DFT results

rev-vdW-DF2 predicts that the CH3CH2CH2/Ni(111) adsorption system has a minimum bond length from adsorbed-species carbon to surface nickel of 2.09 Å, a minimum bond length from adsorbed-species hydrogen to surface nickel of 1.82 Å, a longest C-C bond length in the adsorbate of 1.53 Å and a d(C–H) in the adsorbate of 1.15 Å.